DFT results

Crystal	Space group	Case	Theory	Result
TiSc2O5	Cmc21	point defect O_i	the study of a defect in HSE06 (with r2SCAN's lattice and size correction)	defect's donor level by HSE06, below the conduction-band bottom 3.96 eV; defect's acceptor level by HSE06, above the valence-band top 3.31 eV; defect's deepest level by HSE06, from the nearer band edge 1.72 eV
Ti5Si3C	P63/mcm	(10-12) face	DFT (PBEsol)	work function 4.07 eV
SrCsP	Pnma	-	DFT (r2SCAN)	net magnetic moment 0.00 μB/atom
GaZn2CuS4	I-42m	-	the study of doping limits (r2SCAN, against HSE06's band edges)	n-type doping limit below the conduction-band bottom 0.83 eV; p-type doping limit above the valence-band top 0.37 eV
ordered Ni3Ge0.5Si0.5	P4/mmm	(113) face, ISPIN = 1	DFT (r2SCAN)	work function 4.82 eV
SnAl2Te	I-42d	-	DFT (r2SCAN)	shear modulus 26 GPa; Young's modulus 66 GPa
beta1-Ni3Si	-	-	DFT (r2SCAN)	elongation of the equilibrium shape 1; flatness of the equilibrium shape 1; share of the equilibrium shape on its main form of face 52 %; mean surface energy of the equilibrium shape 2.33 J/m²; formation energy of a 5 nm particle -0.246 eV per atom; sphericity of the equilibrium shape 0.95
GaBe15Si16As32	I-4	-	r2SCANh	net magnetic moment 0.00 μB/atom